crystal & symmetry & case & method & E$_{strain}$ [meV/atom] & average in-plane stress (tensile positive) [GPa] \\
\hline
NiRu$_3$ & Pmm2, No. 25 & +0.75% biaxial strain parallel to (001) & CHGNet 0.3.0 (machine-learned potential) & 1.220 & 1.961 \\